Computed values

HSE06 on r²SCAN geometries gives a Ga atom (bonded to 6 O; 3.80 Å from the defect) at an O vacancy holding one H (charge +1; as H on metal; the missing O was bonded to 3 Ga; nearest metals Ga at 2.0 Å, Ga at 2.0 Å, Ga at 2.2 Å, Ga at 3.1 Å and Ga at 3.3 Å) in amorphous Ga2O3 (remark: such values missed their lab check; a learned potential made the glass; the sign means little, as η is near 1) a ⁷¹Ga QCC (C_Q) of 7.8 MHz.
DFT-r2SCAN gives a Ga atom (neighbours O at 1.80, 1.92 and 1.92 Å; H at 1.55 Å; nearest metal Ga at 2.85 Å; 1.55 Å from the defect) at an O vacancy holding one H (charge -1; as H on metal; the missing O was bonded to 2 In and 1 Ga; nearest metals In at 1.9 Å, In at 1.9 Å, Ga at 1.9 Å, In at 3.3 Å and Ga at 3.5 Å) in amorphous indium gallium oxide with an atomic In:Ga ratio of 1:2 (remark: such values missed their lab check; a learned potential made the glass; metals trap two of the electrons, and in HSE06 such forms are almost never as stable as charge +1) a ⁷¹Ga QCC (C_Q) of 32.6 MHz and an electric field gradient asymmetry parameter of 0.72.
DFT-r2SCAN gives a Ga atom (bonded to 4 O; 3.77 Å from the defect) at interstitial H (charge -1; as H on metal; nearest metals Ga at 1.5 Å, Ga at 2.3 Å, Ga at 2.9 Å, Ga at 3.3 Å and In at 3.4 Å) in amorphous indium gallium oxide with an atomic In:Ga ratio of 1:5 (remark: such values missed their lab check; a learned potential made the glass; usually not the lowest form at this charge) a ⁷¹Ga QCC (C_Q) of 19.1 MHz and an electric field gradient asymmetry parameter of 0.40.
DFT-r2SCAN predicts that a Ga atom (bonded to 4 O; 3.92 Å from the defect) at an O vacancy with one H 2.5 Å away (charge -1; as H on metal; the missing O was bonded to 1 Ga and 2 Zn; the metals nearest to the vacant site are Ga at 1.6 Å, Zn at 1.7 Å, Zn at 2.2 Å, Ga at 2.9 Å and Ga at 3.3 Å) in amorphous gallium zinc oxide with an atomic Ga:Zn ratio of 1:1 (remark: such values missed their lab check; a learned potential made the glass; metals trap two of the electrons) has a ⁷¹Ga QCC (C_Q) of -10.7 MHz and an electric field gradient asymmetry parameter of 0.46.
LAK on r²SCAN geometries predicts that a Ga atom (bonded to 4 O; 3.51 Å from the defect) at an O vacancy holding one H (charge +1; as H on metal; the missing O was bonded to 1 In, 1 Ga and 2 Zn; nearest metals Zn at 1.9 Å, Zn at 2.0 Å, Ga at 2.4 Å, In at 2.4 Å and Zn at 2.9 Å) in amorphous phase of In-Ga-Zn-O with 1:3:6 cation stoichiometry (remark: such values missed their lab check; a learned potential made the glass; the sign means little, as η is near 1) has a ⁷¹Ga QCC (C_Q) of -10.6 MHz.
DFT-r2SCAN gives a Ga atom (bonded to 4 O; 3.93 Å from the defect) at an O vacancy holding two H (charge +2; as one H on metal and a hydroxyl; the missing O was bonded to 2 Ga and 2 Zn; nearest metals Ga at 1.9 Å, Zn at 1.9 Å, Ga at 2.4 Å, Zn at 2.5 Å and Zn at 3.3 Å) in amorphous Ga-Zn oxide (Ga:Zn = 2:1) (remark: such values missed their lab check; a learned potential made the glass; the sign means little, as η is near 1) a ⁷¹Ga QCC (C_Q) of -13.9 MHz and an electric field gradient asymmetry parameter of 0.92.
HSE06 on r²SCAN geometries predicts that a Ga atom (bonded to 4 O; 2.80 Å from the defect) at interstitial H (charge -1; as H on metal; nearest metals Ga at 1.7 Å, In at 2.2 Å, Ga at 2.8 Å, Zn at 2.9 Å and In at 3.0 Å) in amorphous In-Ga-Zn oxide (In:Ga:Zn = 2:3:1) (remark: such values missed their lab check; a learned potential made the glass; usually not the lowest form at this charge; includes a lasting rearrangement of the glass) has a ⁷¹Ga QCC (C_Q) of 13.5 MHz.
DFT-r2SCAN predicts that a Ga atom (bonded to 4 O; 2.30 Å from the defect) at an O vacancy with one H 3.1 Å away (charge -1; as H on metal; the missing O was bonded to 3 Ga; the metals nearest to the vacant site are Ga at 1.6 Å, Ga at 2.3 Å, Ga at 2.6 Å, Ga at 3.0 Å and Zn at 3.2 Å) in amorphous phase of In-Ga-Zn-O with 1:4:1 cation stoichiometry (remark: such values missed their lab check; a learned potential made the glass; it may ionize in a larger cell; metals trap two of the electrons, and in HSE06 such forms are almost never as stable as charge +1; includes a lasting rearrangement of the glass) has a ⁷¹Ga QCC (C_Q) of -14.4 MHz and an electric field gradient asymmetry parameter of 0.74.